Computed values

MgHg2S2Se in I4mm was studied in PET-OMAD-S (machine-learned potential), where its mean atomic volume equals 20.5 Å³ per atom.